the aqueous conversion of [Co(NO3)3(H2O)3]⁻ (octahedral, quartet, ligand bound by 3 O) to [Co(NO3)3(H2O)]⁻ (tetrahedral, quartet, ligand bound by 3 O), balanced by liquid water; ligand, in any protonation state: nitrate
functional: ωB97M-V/SMD//B3LYP-D4 with 12 explicit outer waters and a learned potential's vibrations
remark: not checked against measurements; unsure by about 10 kJ/mol
standard Gibbs energy change at 25 °C: 33.0 kJ/mol